DFT results

compound  system  theory  remark  result
adsorbate-free Mo (110) facet  Mo atom (in Cl2Mo; bonded to 2 Cl, and to 4 Mo of the surface) of the adsorbed product of the step MoCl3* → MoCl2* + Cl* (earlier: MoCl5 dissociates at its bond to Cl, then the fragment gives Cl to the face), coverage = 0.89/nm2  r²SCAN on r²SCAN+rVV10 geometries  the product may have lower forms  Mo Bader charge (ground state) 0.49 e; net Bader charge of the core-ionized molybdenum atom, core-hole charge included 0.16 e; change in adsorbate Bader electron population from the ground state to the core-hole state (overestimates electron transfer) 1.27
second transition state in the aqueous cleavage of the Si-Si bond of SiF2-Si on an edge of a ten-atom cage cut from silicon and capped with H, as on a (100) face (a cluster model of silicon) by F⁻  3 further explicit waters, etchant at 1 mol/L, associative path; at this point: Si-O forms and Si-Si breaks  ωB97M-V/SMD//B3LYP-D4  -  Wiberg bond order between the central Si and the leaving Si 0.06; intrinsic atomic orbital partial charge on the central silicon atom 1.65 e; IAO partial charge of the leaving silicon atom -0.41 e; Wiberg bond index (WBI) for the incipient Si–O bond 0.23
ionizing electron–B(OH)2 collision producing B(OH) + OH⁺ + 2e in the gas phase  -  B2GP-PLYP-D3(BJ)//ωB97X-D3(BJ)  not checked against measurements  thermodynamic threshold energy at 0 K 17.18 eV
HfSiO4 (amorphous)  reaction Hf-O + NH3 → Hf-NH2 + H-O of one molecule with one Hf-O bond, for a single typical 2.11 Å bond, target Hf 6-fold coordinated by O, leaving O attached to 1 Si and 2 Hf at 92° and 135° to the bond  r²SCAN on r²SCAN+rVV10 geometries  not checked against measurements; a learned potential made the glass; the search is unsure in glasses with a metal  pre-reactive complex energy relative to the separated reactants (free molecule and empty glass) -0.10 eV
isolated Ne⁰–Mg⁰ atom pair  state: lowest found, energy reference: free atoms  scalar-relativistic r²SCAN  not checked against measurements  energy relative to the separated atoms at R = 0.1 Å 9080.6 eV; energy relative to the separated atoms at R = 0.125 Å 6377.9 eV; energy relative to the separated atoms at R = 0.15 Å 4718.6 eV; energy relative to the separated atoms at R = 0.2 Å 2850.9 eV; energy relative to the separated atoms at R = 0.25 Å 1839.8 eV; energy relative to the separated atoms at R = 0.3 Å 1225.7 eV
(100) silicon with a 2×1 dimer reconstruction and every dimer atom singly Cl-terminated  etch step (*Si)2(*SiCl)SiCl + NH3(g) → (*Si)2(*SiCl)Si(NH2) + HCl(g) (NH3 replacing Cl), computational cell spanning 1.18 nm² in the surface plane  HSE06-D3(BJ)//r²SCAN+rVV10  r2SCAN+rVV10 missed its lab check on barriers; a higher saddle may lie on the way; the saddle covers only a later part of the step  activation energy E_a referenced to the path's starting point 0.62 eV; ΔE‡ measured from the separated reactants 0.43 eV; overall barrier height (greatest energy of any state above any preceding one, desorption steps included) 0.62 eV
gaseous GaH2  name: gallium dihydride  ωB97M-V//ωB97X-D3(BJ)  -  Ga 4p contribution to the orbital from which the electron is removed in vertical ionisation 52 %; Ga 4s contribution to the orbital from which the electron is removed in vertical ionisation 20 %; H 1s contribution to the orbital from which the electron is removed in vertical ionisation 20 %; ionized-orbital character not attributable to occupied free-atom shells (vertical ionization) 8 %; rms radius of the hole orbital for vertical ionization 1.7 Å
hydroxylated m-ZrO2(-111) with 4.5 × 10¹⁴ bridging OH/cm²  reaction MoCp2H2 → MoH(C5H5)2* + H* (MoCp2H2 = bis(cyclopentadienyl)dihydridomolybdenum), cell footprint 1.33 nm²  HSE06-D3(BJ)//r²SCAN+rVV10  r2SCAN+rVV10 missed its lab check on barriers; includes a rearrangement of the surface  barrier height measured from the adsorbed state 2.46 eV